Calculations on an O vacancy with added N near the interface of amorphous HfO2 on amorphous InGaZn4O7 (1.8 Å into the amorphous InGaZn4O7 from interface 1) with HISS (remark: one site in one model; a lower structure may be missing; the defect moves or rebonds away from this site; includes a wider rearrangement of the stack; not checked against measurements) yield an energy released on binding a free N atom, with the Fermi level at the valence-band maximum of amorphous InGaZn4O7 of 8.41 eV and an energy released on binding a free N atom, with the Fermi level at mid-gap of amorphous InGaZn4O7 of 3.48 eV.
Calculations on a surface W atom (bonded to 10 W, and to O of the adsorbate; 0.3 Å above the adsorbate-free surface's top heavy atom) beside intact adsorbed O2 on uncovered (110) face of tungsten (coverage 0.88 per nm²) with RPBE ΔSCF on r2SCAN+rVV10 geometries (remark: its lab check passed, but had no case like this; at best metastable, as a reacted form is lower) yield a binding energy of the W 4f7/2 photoemission line (zero at the Fermi level, calibrated using one measured line) of 31.54 eV and a W 4f7/2 binding energy shift relative to the substrate peak of 0.15 eV.
With binary-encounter-Bethe (BEB) theory on Hartree-Fock orbitals with an ωB97M-V threshold, we obtain for gaseous Fe(NO)2 (name: dinitrosyliron) (remark: not checked against measurements; its ionization threshold is unsure; spin-contaminated) a peak electron-impact total ionization cross section (TICS) of 8.59 Å² and an electron energy at which the ionization cross section peaks of 99 eV.
With ωB97M-V//ωB97X-D3(BJ), we obtain for the gas-phase dissociative ionization e⁻ + SeMe(tBu) → SeMe⁺ + tBu + 2 e⁻ (remark: not checked against measurements) a 0 K thermochemical threshold energy of 11.27 eV.
Calculations on a niobium–vacancy defect pair (NbZr–VO) in monoclinic zirconia (charge 0, spin 1/2, on the O site with 4 Zr at a mean 2.21 Å, about C1 symmetry, nucleus: O with 1 Nb at 2.17 Å and 3 Zr at 2.19 to 2.22 Å, 2.17 Å from the atom with the most spin) with HSE yield an isotropic part of the ¹⁷O hyperfine tensor of 2.18 MHz, a uniaxial hyperfine constant b of the oxygen-17 nucleus (A∥ = a + 2b) of -2.81 MHz, a CQ(¹⁷O) of 1.04 MHz, an asymmetry parameter η of 0.69, a Voronoi spin population of the atom of 0.026 electrons and a p-orbital spin population in the atom's PAW sphere of 0.002 electrons.
With PBEsol ΔSCF on HSE06 geometries, we obtain for an O atom (bonded to 2 Si at 1.64 to 1.65 Å with an angle of 144°; 2.0 Å from the defect's centre; 0.1 Å into the Si from the Si/SiO2 interface at the channel's upper face) at a Si dangling bond (backed by two Si and one O) with added F (charge 0; 0.1 Å into the amorphous SiO2 from the Si/SiO2 interface at the channel's upper face) in a stack of La-incorporated HfO2/SiO2 on Si(001) (remark: atoms' shifts narrowly missed their lab check; one small model of the interface) an EB(O 1s, with defect) − EB(O 1s, same atom without defect) of 0.15 eV, an initial-state contribution to the O 1s core-level shift relative to the same atom without the defect of 0.14 eV and a final-state contribution to the O 1s core-level shift relative to the same atom without the defect of 0.01 eV.
Calculations on substitutional Sn on the Ga site at the As-core undissociated 60° dislocation in gallium arsenide [F-43m] (Burgers vector 1/2⟨110⟩, line along ⟨110⟩, glide plane (111), core structure: glide set, with a 5/7 ring and a single period, one defect per 16.0 Å of line) with r²SCAN (remark: this method missed its lab check in Si; includes the potential of a charged line, which depends on the cell) yield a defect–dislocation interaction energy, attraction counted as positive, Fermi energy 0.16 eV above the valence band edge of 0.29 eV and a defect–dislocation interaction energy, attraction counted as positive, Fermi energy 0.72 eV above the valence band edge of 0.29 eV.
Calculations on polar orthorhombic (Pca21) Hf0.5Zr0.5O2 with Zn on 6.25% of the cation sites and W on 6.25% of the cation sites (stress-free, one quasi-random Hf14Zr14Zn2W2O64 cell, uniform polarization reversal through the tetragonal structure) with r2SCAN+rVV10 (remark: not checked against measurements) yield a barrier height for polarization switching of 38.6 meV per formula unit, an end-point energy difference of the switching path (final minus initial) at fixed dopant arrangement of -4.0 meV per formula unit and a spontaneous polarisation along c, taken as half the switched charge of 52.7 μC/cm².
With r2SCAN molecular dynamics, we obtain for one impact of a neutral 25 eV Ar atom on Si(100)-(2×1), with one H on each dimer atom, after adding 5.1 HCl per nm² (incident along the normal, aimed at a point 0.1 Å from the highest Si atom, on a line that passes 1.65 Å from Cl 1.1 Å above the top and 0.10 Å from Si at the top, slab at 0 K) (remark: not checked against measurements; one trajectory, not a mean) a post-relaxation number of broken bonds between the remaining slab atoms of 3 and a post-relaxation number of new bonds between the remaining slab atoms of 4.
With binary-encounter-Bethe (BEB) theory on G0W0 levels//ωB97X-D3(BJ), we obtain for gaseous ZrCl3(OSiH3) (name: trichloro(siloxo)zirconium) (remark: not checked against measurements) a total electron ionization cross section at 12 eV of 0.0274 Å², a total electron ionization cross section at 15 eV of 2.43 Å², a total electron ionization cross section at 20 eV of 7.38 Å², a total electron ionization cross section at 30 eV of 13.8 Å², a total electron ionization cross section at 50 eV of 18.8 Å² and a total electron ionization cross section at 70 eV of 19.7 Å².
With HSE, we obtain for an antimony–zinc defect pair (SbSn–ZnSn) in rutile tin dioxide [P4_2/mnm] (in its lowest form at each charge) (remark: the supercell may bias an open shell's anisotropy; not checked against measurements) a ΔE_form at ε_vol = -1.5% (hydrostatic), q = +1, EF at VBM of -10 meV, a ΔE_form at ε_vol = +1.5% (hydrostatic), q = +1, EF at VBM of -1 meV, a change in defect formation energy at -2% biaxial strain in the (001) plane for charge state +1, with the Fermi level at the VBM of -39 meV, a change in defect formation energy at +2% biaxial strain in the (001) plane for charge state +1, with the Fermi level at the VBM of -28 meV, an E_form(ε = -1%) − E_form(ε = 0), uniaxial σ ∥ [100], q = +1, EF = EV, lowest-energy orientation of -10 meV and an E_form(ε = +1%) − E_form(ε = 0), uniaxial σ ∥ [100], q = +1, EF = EV, lowest-energy orientation of -8 meV.
With r2SCAN+rVV10 on rescaled rev-vdW-DF2 geometries, we obtain for the δ-Ni2Si(100) slab in which one Si atom 3.1 Å below the Ni-terminated surface is replaced by Sc (axes b < a < c) (remark: the same calculation in rev-vdW-DF2 missed its lab check on pure metals; the clean slab may be magnetic; run without spin, though it may be magnetic; metastable, as a structure with a displaced host atom lies lower) a substitution energy of Sc for Si relative to bulk Sc and bulk Si of 1.03 eV.